compound	symmetry	case	functional	result
Hf5TiN6	P-6m2	Zr substituting for Ti, 1 in 4	DFT-r2SCAN	lattice parameter a 3.123 Å; cell parameter along the c axis 16.19 Å; average distance from the dopant site to its 6 nearest neighbors 2.257 Å; relative change in mean atomic volume 0.932 %
Lu$_{2}$TiSiO$_{7}$	No. 8	S dopant on an O site (site 3 of 5), 1 in 21	DFT-r2SCAN	lattice parameter a 6.916 Å; unit cell dimension b 8.828 Å; cell parameter along the c axis 5.004 Å; average distance from the dopant site to its 2 nearest neighbors 2.228 Å; relative change in mean atomic volume 1.397 %
Ca4Ir	I41/amd	-	DFT-r2SCAN	lattice parameter a 9.034 Å; cell parameter along the c axis 8.236 Å
Hf$_{2}$Ti$_{2}$Al$_{3}$	No. 65	-	DFT-r2SCAN	lattice parameter a 5.248 Å; unit cell dimension b 9.090 Å; cell parameter along the c axis 5.154 Å